{"formula": "a-InGaZnO4", "case": "O atom (bonded to 3 Ga; 2.81 Å from the defect) at interstitial H (charge -1; as H on metal; nearest metals Ga at 1.6 Å, Zn at 1.8 Å, Ga at 2.9 Å, In at 3.0 Å and Ga at 3.2 Å)", "xc": "r2SCAN", "remark": "such values missed their lab check; a learned potential made the glass; usually not the lowest form at this charge", "quadrupole coupling C_Q of ¹⁷O [MHz]": 4.33, "field-gradient asymmetry η": 0.54}